Computed values

r2SCAN gives monoclinic (P21/c) HfO2 with Pb on 3.12% of the cation sites and compensating vacancies on 1.56% of the O sites (stress-free, one quasi-random Hf31PbO63 cell) a mean strain-clamped static permittivity, electronic plus ionic of 18.3, a smallest principal component of the clamped static dielectric tensor of 15.3, an intermediate principal low-frequency dielectric constant at constant strain, ionic plus electronic of 19.2 and a largest principal static dielectric constant at fixed strain of 20.3.
PBEsol gives polar orthorhombic Hf0.5Zr0.5O2 (space group 29) with cation-site Y at 12.5% and compensating O vacancies on 3.12% of the O sublattice ((001) film at -2% biaxial strain, one quasi-random Hf14Zr14Y4O62 cell) (remark: not checked against measurements) a mean strain-clamped static permittivity, electronic plus ionic of 24.8, an ε_zz^S (static, z along the film normal) of 29.5, a mean high-frequency relative permittivity of 5.15, a low-frequency dielectric constant along [100], the long axis, at constant strain of 20.8, a static dielectric constant along b at fixed strain of 24.1 and an ε_c at fixed strain (static, polar axis) of 29.5.
r2SCAN+rVV10 predicts that polar orthorhombic HfO2 (space group 29) with cation-site Ba at 6.25% and compensating O vacancies on 3.12% of the O sublattice ((001) film at +2% biaxial strain, one quasi-random Hf30Ba2O62 cell) (remark: not checked against measurements) has a mean strain-clamped static permittivity, electronic plus ionic of 24.4, an ε_zz^S (static, z along the film normal) of 25.5, a mean high-frequency relative permittivity of 4.66, a low-frequency dielectric constant along [100], the long axis, at constant strain of 22.2, a static dielectric constant along b at fixed strain of 25.5 and an ε_c at fixed strain (static, polar axis) of 25.5.
r2SCAN+rVV10 gives ZrO2 with the monoclinic P21/c structure, Sr acceptors on 3.12% of the cation sublattice, O-site vacancies (1.56%) providing charge compensation (clamped to the polar phase's (111) plane at +3% biaxial strain, in its own lowest orientation, one quasi-random Zr31SrO63 cell) (remark: not checked against measurements) a mean strain-clamped static permittivity, electronic plus ionic of 21.4, an out-of-plane static permittivity at fixed strain, long axis about 55° and twofold axis about 55° from the film normal, with the normal inside the obtuse monoclinic angle of 21.9, a mean high-frequency relative permittivity of 4.94, a smallest principal component of the clamped static dielectric tensor of 17.8, an intermediate principal low-frequency dielectric constant at constant strain, ionic plus electronic of 22.5 and a largest principal static dielectric constant at fixed strain of 23.8.
r2SCAN+rVV10 predicts that polar orthorhombic ZrO2 (space group 29) with cation-site Al at 6.25% and compensating O vacancies on 1.56% of the O sublattice ((111) film at 0% biaxial strain, one quasi-random Zr30Al2O63 cell) (remark: not checked against measurements) has a mean strain-clamped static permittivity, electronic plus ionic of 29.2, an ε_zz^S (static, z along the film normal) of 30.7, a mean high-frequency relative permittivity of 4.94, a low-frequency dielectric constant along [100], the long axis, at constant strain of 20.9, a static dielectric constant along b at fixed strain of 28.2 and an ε_c at fixed strain (static, polar axis) of 38.7.
r2SCAN+rVV10 predicts that tetragonal (P42/nmc) Hf0.5Zr0.5O2 with Al on 3.12% of the cation sites, Ga on 3.12% of the cation sites and compensating vacancies on 1.56% of the O sites (stress-free, one quasi-random Hf15Zr15AlGaO63 cell) (remark: this method missed its lab check; the tetragonal cell is distorted, and is tetragonal only on average; the cell is held, and may deform if free; linear only in small fields; the atoms moved further after the cell was relaxed, which leaves some stress) has a mean strain-clamped static permittivity, electronic plus ionic of 42.9, a smallest principal component of the clamped static dielectric tensor of 19.1, an intermediate principal low-frequency dielectric constant at constant strain, ionic plus electronic of 51.7 and a largest principal static dielectric constant at fixed strain of 57.8.
r2SCAN gives Mg-doped tetragonal (P42/nmc) Hf0.5Zr0.5O2 with Mg on 3.12% of cation sites and compensating vacancies on 1.56% of O sites (clamped to the polar phase's (001) plane at -3% biaxial strain, in its own lowest orientation, one quasi-random Zr16Hf15MgO63 cell) (remark: the same calculation in r2SCAN+rVV10 missed its lab check) a mean strain-clamped static permittivity, electronic plus ionic of 49.6, a static ε_r normal to the film (constant strain, C_4 axis along the film normal) of 18.0, a smallest principal component of the clamped static dielectric tensor of 18.0, an intermediate principal low-frequency dielectric constant at constant strain, ionic plus electronic of 54.9 and a largest principal static dielectric constant at fixed strain of 75.9.
HSE06 gives the P21/c monoclinic phase of HfO2 with Al dopants on 6.25% of cation sites and Ta co-dopants on 6.25% (stress-free, one quasi-random Hf28Al2Ta2O64 cell) a mean strain-clamped static permittivity, electronic plus ionic of 17.7, a smallest principal component of the clamped static dielectric tensor of 15.0, an intermediate principal low-frequency dielectric constant at constant strain, ionic plus electronic of 18.3 and a largest principal static dielectric constant at fixed strain of 19.9.
PBEsol gives rutile TiO2 with 1 Mg for Ti and 1 O vacancy in 8 formula units (lowest arrangement found, (001) film at +2% biaxial strain, space group P1, the ideal rutile cell's axes a ≤ b, single domain at 0 K and fixed strain) (remark: the same calculation in r2SCAN+rVV10 missed its lab check; functionals disagree on whether it's polar; the cell is polar, so this may be a frozen ferroelectric's response; undoped rutile TiO2 comes out much too soft) a Tr(ε_static)/3 of 116, a total (electronic + ionic) out-of-plane dielectric constant of 164, an ε_a(0) of 86.8, an ε_b(0) of 98.7 and a static permittivity ε_c of 164.
HSE06 gives monoclinic (P21/c) ZrO2 with Ce on 9.38% of the cation sites (stress-free, one quasi-random Zr29Ce3O64 cell) a mean strain-clamped static permittivity, electronic plus ionic of 20.4, a smallest principal component of the clamped static dielectric tensor of 17.7, an intermediate principal low-frequency dielectric constant at constant strain, ionic plus electronic of 21.0 and a largest principal static dielectric constant at fixed strain of 22.7.
PBEsol predicts that polar orthorhombic HfO2 (space group 29) with cation-site Sr at 6.25% and compensating O vacancies on 3.12% of the O sublattice ((001) film at 0% biaxial strain, one quasi-random Hf30Sr2O62 cell) (remark: not checked against measurements) has a mean strain-clamped static permittivity, electronic plus ionic of 22.5, an ε_zz^S (static, z along the film normal) of 23.5, a mean high-frequency relative permittivity of 5.02, a low-frequency dielectric constant along [100], the long axis, at constant strain of 20.7, a static dielectric constant along b at fixed strain of 23.3 and an ε_c at fixed strain (static, polar axis) of 23.5.
HSE06 gives lanthanum-doped monoclinic HfO2, S.G. P21/c, 6.25% cation-site doping, O-site vacancies 1.56% compensating and 1.56% uncompensated (stress-free, one quasi-random Hf30La2O62 cell) (remark: not checked against measurements) a mean strain-clamped static permittivity, electronic plus ionic of 18.0, a mean high-frequency relative permittivity of 4.42, a smallest principal component of the clamped static dielectric tensor of 15.4, an intermediate principal low-frequency dielectric constant at constant strain, ionic plus electronic of 18.6 and a largest principal static dielectric constant at fixed strain of 20.2.
r2SCAN+rVV10 gives monoclinic (P21/c) HfO2 with Lu on 3.12% of the cation sites and Ta on 3.12% of the cation sites (stress-free, one quasi-random Hf30LuTaO64 cell) a mean strain-clamped static permittivity, electronic plus ionic of 17.5, a smallest principal component of the clamped static dielectric tensor of 14.3, an intermediate principal low-frequency dielectric constant at constant strain, ionic plus electronic of 18.3 and a largest principal static dielectric constant at fixed strain of 20.0.
PBEsol gives polar orthorhombic (Pca21) ZrO2 with Ce on 6.25% of the cation sites ((111) film at -3% biaxial strain, one quasi-random Zr30Ce2O64 cell) (remark: not checked against measurements) a mean strain-clamped static permittivity, electronic plus ionic of 27.5, an ε_zz^S (static, z along the film normal) of 28.9, a mean high-frequency relative permittivity of 5.68, a low-frequency dielectric constant along [100], the long axis, at constant strain of 22.3, a static dielectric constant along b at fixed strain of 27.8 and an ε_c at fixed strain (static, polar axis) of 32.4.
r2SCAN gives the tetragonal polymorph of HfO2 (P42/nmc) with tin replacing 6.25% of the host cations (stress-free, one quasi-random Hf30Sn2O64 cell) (remark: the same calculation in r2SCAN+rVV10 missed its lab check; the tetragonal cell is distorted, and is tetragonal only on average; linear only in small fields; functionals disagree widely) a mean strain-clamped static permittivity, electronic plus ionic of 31.4, a smallest principal component of the clamped static dielectric tensor of 16.8, an intermediate principal low-frequency dielectric constant at constant strain, ionic plus electronic of 25.9 and a largest principal static dielectric constant at fixed strain of 51.7.
PBEsol predicts that perovskite PbTiO3 ((001) film at +3% biaxial strain, space group Pmc21, pseudocubic axes a ≤ b, single domain at 0 K and fixed strain) (remark: the same calculation in r2SCAN+rVV10 missed its lab check; functionals give different space groups; the cell is polar, so this may be a frozen ferroelectric's response) has a Tr(ε_static)/3 of 75.2, a total (electronic + ionic) out-of-plane dielectric constant of 84.3, an ε_a(0) of 70.6, an ε_b(0) of 70.6 and a static permittivity ε_c of 84.3.
LDA gives rutile TiO2 with 1 Al for Ti and 1 interstitial H in 16 formula units (lowest arrangement found, stress-free, space group P1, the ideal rutile cell's axes a ≤ b, single domain at 0 K and fixed strain) (remark: the same calculation in r2SCAN+rVV10 missed its lab check; the rutile cell can't hold a distortion that may lower it; functionals disagree over twofold along one direction; undoped rutile TiO2 comes out much too soft) a Tr(ε_static)/3 of 138, an ε_a(0) of 96.8, an ε_b(0) of 121 and a static permittivity ε_c of 197.
LDA predicts that ZrO2 with the monoclinic P21/c structure, In acceptors on 6.25% of the cation sublattice, O-site vacancies (1.56%) providing charge compensation (clamped to the polar phase's (001) plane at +2% biaxial strain, in its own lowest orientation, one quasi-random Zr30In2O63 cell) (remark: not checked against measurements) has a mean strain-clamped static permittivity, electronic plus ionic of 19.0, a static permittivity normal to the film at fixed strain, with its long axis in the film's plane and its twofold axis in the film's plane of 21.4, a mean high-frequency relative permittivity of 5.21, a smallest principal component of the clamped static dielectric tensor of 16.0, an intermediate principal low-frequency dielectric constant at constant strain, ionic plus electronic of 19.5 and a largest principal static dielectric constant at fixed strain of 21.5.
PBEsol gives N-doped Pca2₁ ZrO2 with N substituting on 3.12% of the anion sublattice and compensating O vacancies on 1.56% of O sites ((111) film at +2% biaxial strain, Zr32O61N2 cell) (remark: not checked against measurements) a mean strain-clamped static permittivity, electronic plus ionic of 28.9, an ε_zz^S (static, z along the film normal) of 28.3, a mean high-frequency relative permittivity of 5.61, a low-frequency dielectric constant along [100], the long axis, at constant strain of 24.0, a static dielectric constant along b at fixed strain of 31.0 and an ε_c at fixed strain (static, polar axis) of 31.7.
LDA predicts that monoclinic (P21/c) ZrO2 with Al on 6.25% of the cation sites, Sc on 6.25% of the cation sites and compensating vacancies on 3.12% of the O sites (stress-free, one quasi-random Zr28Al2Sc2O62 cell) has a mean strain-clamped static permittivity, electronic plus ionic of 19.2, a smallest principal component of the clamped static dielectric tensor of 16.3, an intermediate principal low-frequency dielectric constant at constant strain, ionic plus electronic of 19.8 and a largest principal static dielectric constant at fixed strain of 21.6.
r2SCAN+rVV10 with PBEsol's Born charges and ε∞ predicts that an anatase cell of 8 TiO2 units with gallium replacing 1 of the titanium atoms and 1 Li in the interstices (lowest arrangement found, stress-free, space group P222, the ideal anatase cell's axes a ≤ b, single domain at 0 K and fixed strain) (remark: this method missed its lab check) has a Tr(ε_static)/3 of 59.2, an ε_a(0) of 73.6, an ε_b(0) of 73.6 and a static permittivity ε_c of 30.4.
HSE06 gives polar orthorhombic Hf0.5Zr0.5O2 (space group 29) with cation-site Dy at 12.5% and compensating O vacancies on 3.12% of the O sublattice (stress-free, one quasi-random Hf14Zr14Dy4O62 cell) a mean strain-clamped static permittivity, electronic plus ionic of 24.1, a low-frequency dielectric constant along [100], the long axis, at constant strain of 20.2, a static dielectric constant along b at fixed strain of 24.0 and an ε_c at fixed strain (static, polar axis) of 28.0.
r2SCAN+rVV10 gives monoclinic HfO2 (P21/c) (clamped to the polar phase's (111) plane at +2% biaxial strain, in its own lowest orientation) (remark: not checked against measurements) a mean strain-clamped static permittivity, electronic plus ionic of 18.4, an out-of-plane static permittivity at fixed strain, long axis about 55° and twofold axis about 55° from the film normal, with the normal inside the obtuse monoclinic angle of 19.2, a mean high-frequency relative permittivity of 4.72, a smallest principal component of the clamped static dielectric tensor of 15.3, an intermediate principal low-frequency dielectric constant at constant strain, ionic plus electronic of 19.4 and a largest principal static dielectric constant at fixed strain of 20.3.
r2SCAN+rVV10 predicts that monoclinic (P21/c) ZrO2 with La on 6.25% of the cation sites and compensating vacancies on 1.56% of the O sites (clamped to the polar phase's (001) plane at -3% biaxial strain, in its own lowest orientation, one quasi-random Zr30La2O63 cell) (remark: not checked against measurements) has a mean strain-clamped static permittivity, electronic plus ionic of 19.5, a clamped out-of-plane static dielectric constant with the long axis normal to the film and the 2-fold axis in-plane of 17.5, a mean high-frequency relative permittivity of 4.93, a smallest principal component of the clamped static dielectric tensor of 17.2, an intermediate principal low-frequency dielectric constant at constant strain, ionic plus electronic of 20.1 and a largest principal static dielectric constant at fixed strain of 21.1.
r2SCAN+rVV10 gives polar orthorhombic Hf0.5Zr0.5O2 (space group 29) with cation-site Sc at 12.5% and compensating O vacancies on 3.12% of the O sublattice ((001) film at +2% biaxial strain, one quasi-random Hf14Zr14Sc4O62 cell) (remark: not checked against measurements) a mean strain-clamped static permittivity, electronic plus ionic of 27.3, an ε_zz^S (static, z along the film normal) of 33.0, a mean high-frequency relative permittivity of 4.79, a low-frequency dielectric constant along [100], the long axis, at constant strain of 21.0, a static dielectric constant along b at fixed strain of 28.0 and an ε_c at fixed strain (static, polar axis) of 33.0.
r2SCAN+rVV10 predicts that Er-doped tetragonal (P42/nmc) ZrO2 with Er on 6.25% of cation sites and compensating vacancies on 1.56% of O sites (stress-free, one quasi-random Zr30Er2O63 cell) (remark: this method missed its lab check) has a mean strain-clamped static permittivity, electronic plus ionic of 40.9, a smallest principal component of the clamped static dielectric tensor of 20.7, an intermediate principal low-frequency dielectric constant at constant strain, ionic plus electronic of 50.5 and a largest principal static dielectric constant at fixed strain of 51.4.
PBEsol gives monoclinic (P21/c) ZrO2 with Si on 6.25% of the cation sites, with the dopants filling adjacent cation planes in turn, normal to the polar phase's c axis (stress-free, Zr30Si2O64 cell) a mean strain-clamped static permittivity, electronic plus ionic of 19.6, a smallest principal component of the clamped static dielectric tensor of 16.6, an intermediate principal low-frequency dielectric constant at constant strain, ionic plus electronic of 19.7 and a largest principal static dielectric constant at fixed strain of 22.5.
r2SCAN+rVV10 gives P21/c HfO2 with 6.25% of the cations replaced by Te (stress-free, one quasi-random Hf30Te2O64 cell) a mean strain-clamped static permittivity, electronic plus ionic of 18.4, a smallest principal component of the clamped static dielectric tensor of 15.6, an intermediate principal low-frequency dielectric constant at constant strain, ionic plus electronic of 19.4 and a largest principal static dielectric constant at fixed strain of 20.1.
r2SCAN+rVV10 gives P42/nmc-phase HfO2 with 1.56% O-site vacancies left uncompensated (stress-free, Hf32O63 cell) (remark: this method missed its lab check; functionals disagree widely) a mean strain-clamped static permittivity, electronic plus ionic of 76.3, a smallest principal component of the clamped static dielectric tensor of 17.0, an intermediate principal low-frequency dielectric constant at constant strain, ionic plus electronic of 103.3 and a largest principal static dielectric constant at fixed strain of 108.5.
r2SCAN+rVV10 with PBEsol's Born charges and ε∞ predicts that TiO2:Al (rutile, 2 Al_Ti + 1 V_O in 16 f.u.) (lowest arrangement found, (101) film at 0% biaxial strain, space group Fmm2, the ideal rutile cell's axes, single domain at 0 K and fixed strain) (remark: this method missed its lab check; a very soft mode makes the permittivity uncertain normal to the film; functionals give different space groups; for one orientation of the dopants; the cell is polar, so this may be a frozen ferroelectric's response; undoped rutile TiO2 comes out much too soft) has a Tr(ε_static)/3 of 373, a total (electronic + ionic) out-of-plane dielectric constant of 680, an ε_a(0) of 95.4, an ε_b(0) of 95.4 and a static permittivity ε_c of 930.
LDA gives rutile TiO2 ((100) film clamped to the lattice of WO2, space group C2, the ideal rutile cell's axes, single domain at 0 K and fixed strain) (remark: the same calculation in r2SCAN+rVV10 missed its lab check; one mode may be slightly unstable; undoped rutile TiO2 comes out much too soft) a Tr(ε_static)/3 of 133, a total (electronic + ionic) out-of-plane dielectric constant of 79.8, an ε_a(0) of 79.8, an ε_b(0) of 148 and a static permittivity ε_c of 170.
LDA predicts that the tetragonal polymorph of Hf0.5Zr0.5O2 (P42/nmc) with titanium replacing 3.12% of the host cations (stress-free, one quasi-random Zr16Hf15TiO64 cell) (remark: the same calculation in r2SCAN+rVV10 missed its lab check; functionals disagree widely) has a mean strain-clamped static permittivity, electronic plus ionic of 45.3, a smallest principal component of the clamped static dielectric tensor of 20.2, an intermediate principal low-frequency dielectric constant at constant strain, ionic plus electronic of 56.7 and a largest principal static dielectric constant at fixed strain of 59.0.